First-principles data

- glassy 87.6SiO2–12.4Al2O3 (mol%): r2SCAN+rVV10 (remark: a learned potential made the glass) dens. 2.358 g/cm3, elastic modulus 78.571 GPa, mean cation coordination number 4.014, avg. bond length 1.648 Å, formation energy per atom -2.998 eV/atom